DFT results

Within r2SCAN+SOC, the (11-20) surface of CsTlTe (space group P3m1) (12.4 Å film) is found to have a conduction band minimum below the vacuum level of 2.62 eV.
Within r2SCAN+D3(BJ), the (010) surface of Cs2AuCdO (space group P21/m) (4.9 Å film) is found to have a conduction band minimum below the vacuum level of 1.53 eV.
Within r²SCAN, trigonal InAl3As3Sb(11-20) surface (space group No. 156) (10.4 Å thick layer) is found to have a conduction band minimum below the vacuum level of 3.80 eV.
trigonal Cs2LiIrBr6(11-20) surface (space group No. 164) (7.4 Å thick layer) was studied in r²SCAN, where its conduction band minimum below the vacuum level equals 3.24 eV.
Within TM, monoclinic RbVCl6(010) surface (space group No. 12) (17.2 Å thick layer) is found to have a conduction band minimum below the vacuum level of 6.27 eV.
trigonal BaGaGeH(11-20) surface (space group No. 156) (10.8 Å thick layer) was studied in r2SCAN+D3(BJ), where its conduction band minimum below the vacuum level equals 2.96 eV.
rhombohedral MgCu2Se2(11-20) surface (space group No. 166) (7.8 Å thick layer) was studied in PBEsol+D3, where its conduction band minimum below the vacuum level equals 3.95 eV.
Within HSE06@PBE, monoclinic SiGe(010) surface (space group No. 8) (7.9 Å film with H-terminated surfaces) is found to have a conduction band minimum below the vacuum level of 3.10 eV.
Within HSE06, the (11-20) surface of CdAl4As4Se (space group R3m) (8.1 Å film) is found to have a conduction band minimum below the vacuum level of 3.86 eV.
Within HISS+SOC, a (110)-cut slab of Al2PAs (approx. thickness 8 Å, N instead of the outermost As) is found to have a conduction band minimum below the vacuum level of 3.53 eV.
tetragonal SrMg2Sn2(100) surface (space group No. 129) (7.1 Å thick layer) was studied in HISS+SOC, where its conduction band minimum below the vacuum level equals 2.81 eV.
Within rVV10, a sheet of TlCrO2Cl2 (space group Pmm2) (1 layer) (remark: doubtful) is found to have a conduction band minimum below the vacuum level of 6.14 eV.